{"compound": "SnPd2Sb", "space_group": "Pbcm", "method": "r2SCAN", "calculated E_g [eV]": 0.00}